First-principles data

compound	space group	system	method	remark	result
CaAl2Te4	I422	+1% biaxial strain in the (110) plane	HSE06	doubtful	hole mass (harmonic mean over directions) 0.483 m_e
Cu<sub>3</sub>Pd<sub>3</sub>In<sub>2</sub>SnSb	Pm	+1.5% biaxial strain in the (001) plane	LDA	-	density of states within about 0.2 eV of the Fermi level 0.292 states/eV per atom
GaAlBi2	Ama2	-	PBEsol	-	formation energy 0.09 eV per atom
CdV<sub>2</sub>O<sub>6</sub> (cadmium metavanadate)	Amm2	-	r2SCAN	-	formation energy -2.22 eV per atom
Sc<sub>3</sub>Pd<sub>2</sub>Hg	P4/mmm	-	PET-OMat-S (machine-learned potential)	without LO-TO splitting	highest zone-center phonon 242 cm⁻¹
Ca<sub>2</sub>Co<sub>2</sub>CuO<sub>5</sub>	Amm2	+1% biaxial strain in the (001) plane	PBEsol	-	magnetic moment 0.36 μB per atom
NbPt<sub>3</sub>S<sub>3</sub>Se<sub>5</sub>	P3m1	-	HSE06+D3(BJ)	-	density of states within about 0.4 eV of the Fermi level 0.228 states/eV per atom
Rb<sub>2</sub>SeCl<sub>4</sub>Br<sub>2</sub>	I4/mmm	on the lattice of Rb2SCl4Br2	optPBE-vdW	-	electron effective mass 0.51 electron masses
hexagonal zirconium(II) oxide	-	at 10 GPa	mBEEF	-	density of states within about 0.2 eV of the Fermi level 0.026 states/eV per atom
NaLuTe<sub>2</sub>	P6<sub>3</sub>/mmc	-	HSE06	-	density 5.988 g/cm³; mean distance to the nearest neighbour 3.102 Å; lattice constant a 4.335 Å; lattice constant c 15.45 Å; mean distance from the Na site to its 6 nearest neighbours 3.290 Å
Mg<sub>2</sub>Ta<sub>2</sub>O<sub>7</sub>	C2/m	-1.5% uniaxial strain along [100]	DD-r2SCANH	-	onset of strong absorption (10 per μm) 7.446 eV; reflectance at 589 nm 7.672 %; refractive index at 589 nm 1.766; extinction coefficient at 589 nm 0.000; refractive index at 193 nm 2.044; extinction coefficient at 193 nm 0.000
PbZn<sub>3</sub>S<sub>3</sub>Te	R3m	-	HSE06	-	calculated band gap 0.83 eV
Y<sub>2</sub>Pt<sub>3</sub>PdGa<sub>2</sub>	P3m1	-	HISS	-	density of states within about 0.2 eV of the Fermi level 0.391 states/eV per atom
NbSn	I4/mmm	-	PBEsol	-	volume 22.0 Å³ per atom
Hg<sub>3</sub>ZnSe<sub>2</sub>Te<sub>2</sub>	Pmm2	-	r2SCAN	-	formation energy -0.32 eV per atom
Ag<sub>2</sub>MnSeO<sub>6</sub>	R3	on the lattice of Ag2MnTeO6	HSE06	-	onset of strong absorption (10 per μm) 2.732 eV; reflectance at 589 nm 21.01 %; refractive index at 589 nm 2.692; extinction coefficient at 589 nm 0.031; refractive index at 193 nm 1.766; extinction coefficient at 193 nm 0.957